First-principles data

| compound | symmetry | functional | B$_0$ [GPa] |
|---|---|---|---|
| Al$_2$InPSb$_2$ | P3m1 | LDA | 59 |
| GaAl$_2$In$_3$As$_3$Sb$_3$ | P31m | GAM | 41 |